Calculated properties

InGa2As3 (space group Imm2), (100) surface, 8.1 Å film; SevenNet-0 (machine-learned potential); surface energy σ 0.46 J m-2
alpha-Bi2Pd, (001) slab, 22.4 Å thick; DFT-r2SCAN (remark: doubtful: it includes the strain energy of another functional's geometry); surface energy σ 0.42 J m-2
V2N3 (space group P-3m1), (10-10) slab, 7.2 Å thick; DFT-r2SCAN (remark: doubtful: it includes the strain energy of another functional's geometry); surface energy σ 2.23 J m-2
Cu, (110) slab, 6.3 Å thick; revPBE; surface energy σ 1.76 J m-2 [experimental value: Cu (Fm-3m): mean surface energy 1.73 J/m²]
PbSn4 (space group I-4m2), (100) surface, 7.0 Å film; r2SCAN+SOC (remark: doubtful: it includes the strain energy of another functional's geometry); surface energy σ 0.52 J m-2
GaAlP2 (space group R3m), (11-20) surface, 11.7 Å film; LAK (remark: doubtful: it includes the strain energy of another functional's geometry); surface energy σ 1.01 J m-2
Al3PAs2 (space group Cc), (010) surface, 6.0 Å film; SCAN (remark: doubtful: it includes the strain energy of another functional's geometry); surface energy σ 1.01 J m-2
rhombohedral Sb (space group R-3m), (0001) surface, 14.7 Å film; LDA (VWN) (remark: doubtful: it includes the strain energy of another functional's geometry); surface energy σ 0.36 J m-2
ZrNb2CN2 (space group I4/mmm), (001) surface, 13.3 Å film; MACE-MPA-0 (machine-learned potential); surface energy σ 0.84 J m-2
PbSnSeTe (space group R3m), (11-20) slab, 6.6 Å thick; DFT-PBE (remark: doubtful: it includes the strain energy of another functional's geometry); surface energy σ 0.36 J m-2
ReSTe (space group F-43m), (001) surface, 10.0 Å film; DFT-PBEsol; surface energy σ 0.65 J m-2
Al2Cu (space group C2/m), (001) slab, 9.0 Å thick; DFT-PBE; surface energy σ 0.71 J m-2
MgZnSe2 (space group R3m), (11-20) surface, 12.2 Å film; DFT-PBEsol; surface energy σ 0.43 J m-2
rock-salt CsCl (space group Fm-3m), (001) surface, 6.9 Å film; DFT-PBE (remark: doubtful: it includes the strain energy of another functional's geometry); surface energy σ 0.08 J m-2
t-Te, (10-11) slab, 5.3 Å thick; PET-MAD-S 1.6 (machine-learned potential); surface energy σ 0.32 J m-2
Cs2SnI6 (space group Fm-3m), (111) surface, 20.0 Å film; DFT-PBEsol; surface energy σ 0.06 J m-2